{"compound": "Cs2TlGaF6", "space_group": "Fm-3m, No. 225", "method": "r²SCAN with spin–orbit coupling", "SOC-induced valence-band spin splitting [meV]": 0.00, "VB spin-splitting coefficient α [eV Å]": 0.00, "spin splitting of the conduction band [meV]": 0.00, "SOC-induced spin-splitting parameter α (conduction band) [eV Å]": 0.00}